Computed values

crystal  space group  system  theory  remark  result
Si  Fd-3m  recoiling Si atom, bonded to 4 Si, 144-atom cell at 0 K, kicked along [1 0.47 0.85], 16° from pointing at a bonded neighbour, on a line that passes 0.7 Å from the Si atom 2.3 Å ahead, one trajectory after a recoil of 14.3 eV  RPBE on r2SCAN geometries  not checked against measurements  maximum potential energy along the trajectory relative to the perfect crystal 11.06 eV
gaseous benzenethiol (PhSH)  -  S atom (bonded to H and C), free molecule  r2SCAN ΔSCF on r2SCAN+rVV10 geometries  -  S 2p3/2 photoelectron peak position on a vacuum-referenced binding-energy scale calibrated with one experimental line 169.41 eV; S 2p3/2 BE shift from S with 2 bonded H neighbors in H2S vapor -0.79 eV; initial-state term of ΔEB(S 2p3/2) relative to S attached to 2 H in H2S gas 0.12 eV; screening contribution to the S 2p3/2 binding energy shift with respect to S bound to 2 H atoms in gaseous H2S -0.91 eV
(CH3)2NNH2 adsorbed on Mo(110) precovered with 1.8 CH2CHCHCH2 per nm²  -  1.12 nm² cell  rev-vdW-DF2  -  shortest N–Mo bond length between adsorbate and surface 2.29 angstrom; C–N bond distance in the adsorbate 1.48 angstrom; intramolecular N–N bond length of the adsorbed species 1.47 angstrom
InGaZnO4 in the amorphous phase  -  O atom (bonded to 3 In and 1 Ga; to 2 In and 1 Ga without the defect; 3.15 Å from the defect) at interstitial H (charge -1; as H on metal; nearest metals Zn at 1.8 Å, In at 1.8 Å, In at 2.6 Å, In at 3.2 Å and Ga at 3.3 Å)  r²SCAN  not checked against measurements; a learned potential made the glass; usually not the lowest form at this charge; includes a lasting rearrangement of the glass; without the cell's charged background, about 0.2 eV higher per unit of positive charge; with the core hole its sign may differ  O 1s binding energy shift in the initial-state approximation, relative to the O mean in the pristine film -0.07 eV; initial-state O 1s core-level binding energy shift relative to the same atom in the defect-free structure 0.11 eV
the reaction Ru(PhEt)* + O* → Ru(cyclo[C(CHCH3)CHCHCHCHCH])* + OH* on Ru(0001)  -  PhEt: ethylbenzene  r2SCAN+rVV10//rev-vdW-DF2  the same calculation in rev-vdW-DF2 missed its lab check; the barrier may be too low, as DFT didn't follow the whole path  reaction barrier referenced to the separately adsorbed reactants 1.53 eV
H interstitial near where pseudomorphic Al0.25Ga0.75N meets the (0001) face of GaN  -  2.7 Å into the GaN from interface 1, the Ga face, (0001), of GaN against Al0.25Ga0.75N, bonded to 1 N at charge +1, bonded to 3 Ga at charge -1, Fermi level at the VBM of GaN, against H2 molecules  HISS  one site in one model; not checked against measurements  ΔHf (q = 0) 3.13 eV; ΔHf (q = -1) 5.55 eV
single Mo adatom on Cu(100) with Ag in a quarter of its top layer  -  -  PBEsol  not checked against measurements; the adatom is metastable, as it's lower once it enters or rearranges the surface; the added element's arrangement is assumed  Ea for hopping along the fast-diffusion direction 0.544 eV; adatom–substrate atom exchange barrier 0.442 eV
reaction ring-C6* → chain-C6* on Si-terminated PtSi(011) (axes b < a < c)  -  chain-C6: a chain of bare carbon atoms, ring-C6: a ring of bare carbon atoms  harmonic transition-state theory on rev-vdW-DF2  this method missed its lab check on barriers; the surface itself rearranges  log10 of the forward rate constant in s⁻¹ at 200 °C 8.9; log10 of the forward rate constant in s⁻¹ at 300 °C 9.6; log10 of the forward rate constant in s⁻¹ at 400 °C 10.1; log10(k_rev/s⁻¹) at 300 °C -0.6
gaseous WOCl2  -  -  ωB97M-V//ωB97X-D3(BJ)  -  2S + 1 of the lowest-energy spin state 3
α-cristobalite SiO2(101) surface with a single-silanol density of 4.9 nm⁻²  -  reaction O-H* + AlMe2(OiPr) → O-AlMe(OiPr)* + CH4 (first ligand exchange), periodic surface cell, 1.63 nm²  ωB97M-V//r2SCAN+rVV10 with a CCSD(T) cluster correction  r2SCAN+rVV10 missed its lab check on barriers  ΔE‡ (from the adsorbed state) 0.70 eV; apparent activation energy (TS relative to the separated reactants) -0.89 eV; reverse barrier from the adsorbed products 2.49 eV
[MoOF5(OH)]2- in aqueous media  -  pentagonal bipyramidal, S = 0  ωB97M-V/SMD//B3LYP-D4 with no outer waters  -  Mo charge in Knizia's intrinsic atomic orbital scheme 2.12 e; mean IAO partial charge on the F ligands -0.62 e; IAO atomic charge of the oxido ligand -0.55 e; IAO charge on the hydroxide ligand -0.47 e; IAO charge on the most positive H 0.383 e
H-covered Si(001)-2×1, with one Ge atom just under the site  -  reaction H(g) + H* → H2(g) (abstraction by a radical) at a surface Si atom, 2.36 nm² cell  HSE06-D3(BJ)//r2SCAN+rVV10  not checked against measurements  reaction energy ΔE, separated reactants → separated products -1.08 eV; energy of reaction from isolated reactants to adsorbed products, before any product desorbs -1.13 eV; energy needed to release the adsorbed product into the gas phase 0.05 eV